Calculated properties

- B substituting for Si at the Σ5 (310)[001] symmetric tilt grain boundary in fluorite CoSi2, 1.12 solute atoms per nm²: r2SCAN (remark: not checked against measurements; a lower structure may exist) segregation energy from the same sort of site in bulk CoSi2 (negative if bound) at the most stable site -1.99 eV